Computed values

compound  symmetry  case  functional  remark  top zone-centre optical mode [cm-1]
AlScN$_2$  C2/m, #12  -  PET-OMAD-S (machine-learned potential)  without LO-TO splitting  697
BiTaNa$_2$O$_6$  R3, #146  +0.8% biaxial strain in the (10-10) plane  r2SCAN meta-GGA  without LO-TO splitting  817
L10 PtCo  P4/mmm, #123  +2% uniaxial strain along [001], other dimensions held  r2SCAN meta-GGA  without LO-TO splitting  195
B19 PtNb  -  +5.4% shear strain between [010] and [001]  HSE06 hybrid DFT  without LO-TO splitting  210
1T-SnSe2  P-3m1  +3% shear strain between [11-20] and [1-100]  HSE06+D3  without LO-TO splitting  260
In4Ga3Sb2As5  R3m  -  PET-OMAD-S (machine-learned potential)  without LO-TO splitting  246
HgMg3Se3Te  P3m1  -  SOGGA  without LO-TO splitting  284
AuNiMoTi  P4mm, #99  -  SevenNet-l3i5 (machine-learned potential)  without LO-TO splitting  227
AgGaTe2  I-42d  +1.5% biaxial strain in the (110) plane  DFT (PBEsol)  without LO-TO splitting  196
In$_3$BAs$_3$Sb  Pmm2, #25  -  r2SCAN meta-GGA  without LO-TO splitting  540
ZrHf$_2$Se$_4$Te$_2$  P3m1, #156  at 3 GPa  rVV10  without LO-TO splitting  245
Sn$_3$S$_4$Te$_2$  P$\bar{3}$m1, #164  -  r2SCAN+rVV10  without LO-TO splitting  322